First-principles data

ordered Ti₁.₅Zr₁.₅N₂ in Cm was studied in PET-OMat-S (machine-learned potential), where its highest zone-centre vibration of the computed cell equals 567.1 cm⁻¹. Ta₃Hf₃Ti₂Si₈ in Pmm2 was studied in PET-OMat-S (machine-learned potential), where its highest zone-centre vibration of the computed cell equals 378.6 cm⁻¹. ordered ZnSe₀.₂₅S₀.₇₅ in P4̄3m was studied in GGA-PBE, where its highest zone-centre vibration of the computed cell equals 294.8 cm⁻¹ and its energy of mixing from ZnS and ZnSe in the F-43m structure equals 7.958 meV/atom. ordered Zn₀.₇₅Cd₀.₂₅Te in P4̄3m was studied in PET-MAD-S 1.6 (machine-learned potential), where its highest zone-centre vibration of the computed cell equals 174.4 cm⁻¹ and its energy of mixing from CdTe and ZnTe in the F-43m structure equals 10.36 meV/atom. zincblende Si₀.₅Ge₀.₅ in F4̄3m was studied in PET-MAD-S 1.6 (machine-learned potential), where its highest zone-centre vibration of the computed cell equals 411.2 cm⁻¹. Within GGA-PBEsol, a sheet of InGaS2 is found to have a highest zone-centre vibration of the computed cell of 342.6 cm⁻¹ and an energy of mixing from GaS and InS as such sheets of 12.58 meV/atom. ordered Si₀.₅Ge₀.₅O₂ in P1 was studied in r2SCAN+D3(BJ)-ATM, where its highest zone-centre vibration of the computed cell equals 1119 cm⁻¹ and its energy of mixing from SiO2 and GeO2 in the P1 structure equals 7.870 meV/atom. Na₅LiC₆ in Imm2 was studied in r²SCAN, where its highest zone-centre vibration of the computed cell equals 1920 cm⁻¹ and its energy of mixing from LiC and NaC in the Immm structure equals 23.84 meV/atom. Within GGA-PBEsol, TeMoO₆ in P4mm is found to have a highest zone-centre vibration of the computed cell of 955.7 cm⁻¹. Within DFT-LDA, ordered Sc₀.₅Al₀.₅N in P4/mmm is found to have a highest zone-centre vibration of the computed cell of 647.0 cm⁻¹. AlIn3P2AsSb in Pm was studied in GGA-PBEsol, where its highest zone-centre vibration of the computed cell equals 367.8 cm⁻¹ and its energy of mixing from In4P2AsSb and Al4P2AsSb in the Pm structure equals 16.50 meV/atom. Within GGA-PBE, Ca₃MgF₈ in Immm is found to have a highest zone-centre vibration of the computed cell of 445.4 cm⁻¹ and an energy of mixing from MgF2 and CaF2 in the P42/mnm structure of 21.41 meV/atom.